DFT results

r2SCAN+rVV10 run on a 3-layer stack of WSe2 in AbA BcB AbA stacking, sites lettered from the bottom, anions in capitals (remark: not checked against measurements) finished: fraction of the CBM state localized on layer 2 from the bottom = 41 %, fraction of the CBM state localized on layer 3 from the bottom = 29 %
rev-vdW-DF2 with spin-orbit coupling run on vdW trilayer of MoS2 (AbA, bottom), WS2 (CaC, middle) and MoS2 (AcA, top), sites lettered from the bottom, anions in capitals, strained to a common lattice (remark: not checked against measurements) finished: fraction of the CBM state localized on layer 2 from the bottom = 42 %, fraction of the CBM state localized on layer 3 from the bottom = 35 %
r2SCAN+rVV10 run on 3-layer InSe with AbbA BccB CaaC stacking, sites lettered from the bottom, anions in capitals (remark: not checked against measurements) finished: fraction of the CBM state localized on layer 2 from the bottom = 40 %, fraction of the CBM state localized on layer 3 from the bottom = 32 %
rev-vdW-DF2 with spin-orbit coupling run on 3-layer stack of GaS in AbbA CaaC AccA stacking, sites lettered from the bottom, anions in capitals (remark: not checked against measurements) finished: fraction of the CBM state localized on layer 2 from the bottom = 41 %, fraction of the CBM state localized on layer 3 from the bottom = 30 %